Computed values

CsBi in P21/c, #14, +2.25% shear strain between [001] and [010] | GGA-PBE | electron effective mass 0.53 m_e
LuIn2GaO6 in R3 | GGA-PBE | electron effective mass 0.24 m_e
K6ZnSe4 in P63mc, #186, at 1.5 GPa | r²SCAN | electron effective mass 0.34 m_e
wurtzite HgS in P63mc, on the lattice of CdS | mBJ | electron effective mass 0.10 m_e [expt.: unstrained HgS (sphalerite, F-43m): electron mass = 0.045 m_e]
HfZrSnS6 in P3m1, #156 | PBE+D3(BJ) | electron effective mass 0.54 m_e
Sr2TiSnO6 in P4/mmm, #123, at 7.5 GPa | GGA-PBEsol (remark: doubtful) | electron effective mass 1.69 m_e
Mg2TiGeO6 in R3, at 5 GPa | GGA-PBEsol | electron effective mass 1.42 m_e
InPO3 in R3m | r²SCAN | electron effective mass 0.21 m_e
ZrSnS3Se in P3m1, #156 | r2SCAN+rVV10 | electron effective mass 0.57 m_e
alpha-cristobalite SiO2 in P41212 | GGA-PBE | electron effective mass 0.57 m_e [expt.: SiO2 (amorphous): electron mass = 0.5 m_e (film, tunnelling effective mass, thermally grown thin oxide, Fowler-Nordheim tunnelling)]
LuNiP in F-43m, #216 | GGA-PBEsol | electron effective mass 0.62 m_e
Li2Mg2NP in R3m, #160 | DFT-LDA | electron effective mass 0.19 m_e
Al4SnO8 in C2/m, #12, +1.5% biaxial strain in the (001) plane | GGA-PBEsol | electron effective mass 0.39 m_e
NaMgVO4 in Cmcm, #63 | GGA-PBE (remark: doubtful) | electron effective mass 5.44 m_e
WMo3S3Te5 in Pm, #6, +1.6% biaxial strain in the (001) plane, other dimensions held | GGA-PBEsol | electron effective mass 0.61 m_e
TiSiC2 in P-4m2, #115 | r2SCAN+rVV10 | electron effective mass 0.52 m_e
SnO2, freestanding sheet, +2% uniaxial strain in its plane, at right angles to a shortest lattice vector, other dimensions held | rSCAN | electron effective mass 0.34 m_e
InGa5P3As3 in P3m1, #156, at 3 GPa | GGA-PBE | electron effective mass 0.06 m_e
Si4N4SO in Cm, #8 | SCAN | electron effective mass 0.78 m_e
MgSnO2 in P4mm, #99 | vdW-DF-cx | electron effective mass 0.50 m_e
SrCaTiSnO6 in I-4, #82, -1.5% biaxial strain in the (100) plane | GGA-PBE (remark: doubtful) | electron effective mass 0.74 m_e
CaC2-type BaO2 | DFT-LDA | electron effective mass 0.55 m_e
Na3WN3 in Cc, +1.5% biaxial strain in the (010) plane | r²SCAN | electron effective mass 0.73 m_e
In2Ga3AlP6 in P3m1, #156 | AM05 | electron effective mass 0.18 m_e